Calculated properties

crystal, symmetry, system, functional, result
WCrAl10, P312, "Ge substituting for Al (site 2 of 5), 1 in every 30 substituted", PBE, lattice constant a 4.880 Å; c-axis lattice parameter 8.819 Å; mean dopant–neighbour distance over the 12 closest atoms 2.813 Å; atomic volume change ΔΩ/Ω0 0.232 %
Ti2HfCN2, I4/mmm, "vanadium substituting for Ti, 1 in every 10 substituted", PBE, lattice constant a 3.131 Å; c-axis lattice parameter 13.02 Å; mean dopant–neighbour distance over the 6 closest atoms 2.193 Å; atomic volume change ΔΩ/Ω0 -0.298 %